Task: estimate the ωB97X-D3(BJ) result for gaseous RhH(CO)3 (name: tricarbonylhydridorhodium).
Answer: θ$_{max}$(C–Rh–H) 180 deg